Calculated properties

r²SCAN+rVV10//rev-vdW-DF2 gives the H-transfer step from adsorbed RuO3(OH) to the Ru(0001) surface, RuO3(OH)* → RuO4* + H* (remark: the same calculation in rev-vdW-DF2 missed its lab check) a forward barrier E_a,fwd, referenced to the adsorbed reactant of 1.01 eV.
optB88-vdW//rev-vdW-DF2 gives the C6H6* → c-[CCHCHCHCHCH]* + H* step on the Mo(321) slab (remark: the same calculation in rev-vdW-DF2 missed its lab check) a forward barrier E_a,fwd, referenced to the adsorbed reactant of 0.93 eV and an energy of the activated complex relative to the reactant in the gas phase of -1.33 eV.
rev-vdW-DF2 gives the reaction Al(CH3)F2* → AlF2* + CH3* on Rh(211) (remark: this method missed its lab check) a forward barrier E_a,fwd, referenced to the adsorbed reactant of 0.00 eV and an energy of the activated complex relative to the reactant in the gas phase of -1.86 eV.